First-principles data

Calculations on the reaction C7H5O* + H2O → benzaldehyde + OH* at a full inhibitor layer of benzaldehyde (bound by benzaldehyde → C7H5O* + ½ H2; 2.5 per nm²) on clean Ru(0001) (lateral cell area: 1.57 nm²) with RPBE//r2SCAN+rVV10 (remark: r2SCAN+rVV10 missed its lab check on layers' densities and losses) yield an ETS relative to the separated reactants of 1.41 eV, an energy change of reaction from isolated reactants to adsorbed products of -0.14 eV, a reaction energy including product desorption, relative to the separated reactants of 0.28 eV and a by-product desorption energy of 0.42 eV. Calculations on the reaction Ru(dmbd)(CO)3 → Ru(dmbd)(CO)2* + CO (Ru(dmbd)(CO)3 = tricarbonyl(2,3-dimethylbutadiene)ruthenium) at a full inhibitor layer of trimethoxy(propyl)silane (bound by Si(nPr)(OMe)3 + H* → SiC5H13O2* + CH4O; 2.8 per nm²), less one molecule per cell, on a-SiO2 with an OH site density of 4.1 sites/nm² (lateral cell area: 1.45 nm²) with r2SCAN+rVV10 (remark: not checked against measurements; from a constrained structure, not a true saddle; one patch of a glass that a learned potential made; the products lie above the transition state; the slab has a lower form) yield an ETS relative to the separated reactants of 1.26 eV. Calculations on the reaction HfCp2Me2 → Hf(C5H5)2Me* + Me* (HfCp2Me2 = bis(cyclopentadienyl)dimethylhafnium) at a full inhibitor layer of butanal (bound by butanal → C4H7O* + ½ H2; 4.0 per nm²), less one molecule per cell, on clean W(110) (lateral cell area: 1.48 nm²) with rev-vdW-DF2//r2SCAN+rVV10 (remark: not checked against measurements; a higher saddle may lie on the way; from a constrained structure, not a true saddle; other bonds change too; the inhibitors move aside, over an unknown barrier; the top may be a constrained point on the way into the layer) yield an ETS relative to the separated reactants of -0.31 eV and an ETS(inhibited) − ETS(uninhibited), each at its best site of 1.57 eV. With HSE06-D3(BJ)//r2SCAN+rVV10, we obtain for the reaction O-H* + MoO2Cl2 → O-MoO2Cl* + HCl at a full inhibitor layer of bis(dimethylamino)dimethylsilane (bound by SiMe2(NMe2)2 + H* → SiC4H12N* + C2H7N; 2.0 per nm²), less one molecule per cell, on β-Si3N4(0001) with 6.0 OH/nm² and 6.0 NH/nm² (lateral cell area: 1.50 nm²) (remark: not checked against measurements; the slab has a lower form) an ETS relative to the separated reactants of -0.01 eV, a ΔE‡ (from the adsorbed state) of 1.02 eV, an energy change of reaction from isolated reactants to adsorbed products of -0.78 eV and a reaction energy including product desorption, relative to the separated reactants of -0.26 eV. With r2SCAN+rVV10, we obtain for the reaction [C6H13S]* + MoCl5 → Cl* + [C6H13S]MoCl4 at a full inhibitor layer of hexanethiol (bound by HexSH + OH* → C6H13S* + H2O; 4.5 per nm²) on a-Al2O3 with an OH site density of 7.2 sites/nm² (lateral cell area: 1.11 nm²) (remark: not checked against measurements; from a constrained structure, not a true saddle; one patch of a glass that a learned potential made; the slab has a lower form; the top may be a constrained point on the way into the layer) an ETS relative to the separated reactants of 0.16 eV.